DFT results

Task: estimate the r2SCAN+rVV10 result for a single V adatom on clean InP(110) (remark: the adatom is metastable, as it's lower once it enters or rearranges the surface; it lies within the top layers, so is no ordinary adatom; functionals disagree on its spin).
Answer: shortest adatom–P bond length at the global-minimum site 2.54 angstrom, Δz from the clean surface's topmost atom, at the most stable binding site -0.01 angstrom, Bader charge in the most favourable adsorption site 0.99 e and adatom spin moment magnitude (Hirshfeld) at the preferred adsorption site 2.71 μ_B